crystal & space group & experiment & functional & result \\
\hline
Ag₂WO₄ (silver tungstate) & No. 58 & - & HSE06 & magnetic moment per atom 0.00 μB per atom \\
TiOF (titanium(III) oxyfluoride) & No. 14 & TiOF (rutile, P42/mnm): density = 4.22 g/cm³ (X-ray density, X-ray cell) & r2SCAN+rVV10 & calculated density 4.03 g/cc; E_hull (compound itself excluded from the hull) 23 meV atom⁻¹; E_coh per atom 6.29 eV atom⁻¹; density of states at the Fermi energy 0.33 per eV per atom \\
Mg₆Zn₃Ga & No. 186 & - & r2SCAN & cell volume per atom 19.1 Å^3/atom \\
Zn₄InPTe₄ & No. 160 & - & HSE06+D3 & calculated E_g 1.46 eV \\